Simulation summary

GGA-PBE predicts that a neutral v_{As} center in Nb₄AsP₃ (C2) (32-site supercell) has a density of states within about 0.4 eV of the Fermi energy of 0.410 states/eV per atom. MACE-MPA-0 (machine-learned potential) predicts that NbWSe4 (Pmmn) (remark: doubtful: it includes the strain energy of another functional's geometry) has a formation energy from the elements of -0.69 eV per atom. PBE+D3(BJ) predicts that a sheet of Ge2CO2 (I-4m2) (2 layers) (remark: doubtful) has a hole effective mass (harmonic mean over directions) of 0.577 m_0. GGA-PBEsol predicts that the (11-20) surface of α-Ti (P63/mmc) (8.8 Å film) (remark: doubtful: it includes the strain energy of another functional's geometry) has a γ_surf of 2.27 J m⁻². As measured, Ti (P63/mmc) has a mean surface energy of 1.7 J/m². PBE+D3 predicts that the (010) surface of Zn2NCl (Pna21) (10.9 Å film) has an IP of 6.23 eV. PET-OMat-S (machine-learned potential) predicts that NbWSi4 (Cmmm) has a V/N of 14.2 Å3/atom. AM05+U predicts that MgZn₂Cd₃O₆ (Cm) has a hole effective mass (harmonic mean over directions) of 0.452 m_0. GGA-PBEsol gives a neutral Pb-on-Se antisite in rock-salt PbSe (Fm-3m) (32-atom cell, Pb-rich) (remark: doubtful: it includes the strain energy of another functional's geometry) a formation energy E_f of 1.45 eV. GGA-PBE predicts that ZrO₂ (Pca2₁) (remark: doubtful: it includes the strain energy of another functional's geometry) has a formation energy from the elements of -3.43 eV per atom. As measured, ZrO2 (baddeleyite, P21/c) has a formation enthalpy of -1100.6 kJ/mol. revTPSS gives Nb3CN2 (P-6m2) a density of states within about 0.4 eV of the Fermi energy of 0.386 states/eV per atom. revPBE gives HfTiGe₂Si₂ (C2) a density of states within about 0.4 eV of the Fermi energy of 0.337 states/eV per atom. DFT-LDA predicts that a (010) thin film of TiSi₂ (approximately 8 Å thick, with Ge on the outermost Si sites) has an average distance from each atom to its closest neighbor of 2.492 angstrom, a geometric thickness (center to center of the outermost atoms) of 7.333 angstrom and a distance from a substituted site to the nearest host atom in the film of 2.512 angstrom. GGA-PBEsol predicts that PbGe₃O₈ (Immm) has an a-axis lattice constant of 6.044 angstrom, a lattice constant b of 6.400 angstrom and a c lattice constant of 6.566 angstrom. PBE+D3(BJ) gives VOClBr (Imm2) an a-axis lattice constant of 3.547 angstrom, a lattice constant b of 3.598 angstrom, a c lattice constant of 12.23 angstrom, a volumetric mass density of 3.877 g/cm^3, an average distance from each atom to its closest neighbor of 2.133 angstrom and an average interlayer spacing of 6.117 angstrom. PW91 predicts that the MoIr (11-20) surface (P-6m2) (film thickness 5.5 Å) has a density of states within about 0.2 eV of the Fermi energy of 1.121 states/eV per atom. DFT-LDA gives the (11-20) surface of Ga3P2As (P3m1) (3.9 Å film) a γ_surf of 0.74 J m⁻². PW91 gives the (100) surface of TiPdSi2 (Pmn21) (7.8 Å film) a work function Φ of 4.49 eV. PW91 gives the TiRuO₄ (1 1 0) surface (I4₁md) (film thickness 4.6 Å) a conduction band minimum below the vacuum level of 6.31 eV. WC gives an As_{Te} center in a sheet of MoTe₂ (12.5% As substitution) (remark: doubtful: the moment doesn't fit the electron count, so bands are partly filled on this k-mesh) a total spin magnetic moment of the cell of 0.757 μ_B and a maximum local spin moment of 0.139 μ_B. GGA-PBE predicts that the PtAgCu₃ (11-20) surface (R3m) (film thickness 6.8 Å) has a work function Φ of 4.48 eV. r2SCAN+D3(BJ) gives Bi₂Sb₂S₃Te₃ (Cm) (remark: doubtful: it includes the strain energy of another functional's geometry) a formation energy from the elements of -0.24 eV per atom. GGA-PBE gives Ru2GeSi (P4/mmm) a density of states within about 0.2 eV of the Fermi energy of 0.168 states/eV per atom. DFT-LDA predicts that CaSn₃Te₄ (Pm-3m) has a K0 of 51 GPa. HSE gives the Ga₂AsSb (11-20) surface (P3m1) (film thickness 4.2 Å) a calculated E_gap of 2.19 eV. Experiment gives bulk GaAs0.5Sb0.5 (alloy, F-43m) a band gap of 0.81 eV. SevenNet-l3i5 (machine-learned potential) predicts that a Cd_{In} center in InGaAlP₃ (P3m1) (1 in every 4, with +1% equibiaxial strain parallel to (0001) in the ordered crystal's frame) has an energy of substitution of 0.57 eV. HSE06@PBE predicts that the (11-20) surface of Zn2SSe (P3m1) (5.8 Å film) has a calculated E_gap of 3.61 eV. GGA-PBEsol predicts that a neutral As-on-In antisite (site 2 of 4) in In4P3As (R3m) (under +1% of biaxial strain in the (0001) plane ({111} on the underlying cubic axes), 32-atom cell) has a calculated HOMO-LUMO energy gap ΔEHL of 0.000 eV. GGA-PBE gives HfZr₂N₃ (I4/mmm) a formation energy from the elements of -1.76 eV per atom. GGA-PBE gives Nb substituting for Hf in HfTi2MoN4 (P3m1) (1 in 4) a density of states within about 0.4 eV of the Fermi energy of 0.496 states/eV per atom. SevenNet-0 (machine-learned potential) predicts that a B_{C} center in Ti₄CN₃ (R-3m) (on 1 of 4 sublattice sites) has an energy of substitution of 0.97 eV. GGA-PBE predicts that a neutral C_{Si} center in WSiC₂ (R3m) (28-atom host supercell, chemical potentials taken from the elemental phases) (remark: doubtful: it includes the strain energy of another functional's geometry) has a formation energy E_f of 2.61 eV. SevenNet-l3i5 (machine-learned potential) predicts that a neutral v_{S} center in Pb₂SSe (R-3m) (28-atom host supercell, chemical potentials taken from the elemental phases) has a formation energy E_f of 1.73 eV.